DFT results

[r2SCAN+U] orthorhombic manganese rhodium oxide (MnRhO4) (Cmmm): N(EF) = 0.30 per eV per atom